DFT results

compound	case	theory	remark	quadrupole coupling C_Q of ¹⁷O [MHz]	field-gradient asymmetry η
amorphous InGaZnO4 of low density (4.75 g/cm³)	O atom (of a hydroxyl; neighbours In at 2.12 Å (which has 5 O), In at 2.40 Å (5 O); H at 0.979 Å; 0.98 Å from the defect) at interstitial H (charge +1; as a hydroxyl; nearest metals In at 2.6 Å, In at 2.6 Å, In at 3.0 Å, Ga at 3.0 Å and Zn at 3.3 Å)	LAK on r2SCAN geometries	such values missed their lab check; a learned potential made the glass; the sign means little, as η is near 1	-5.86	0.93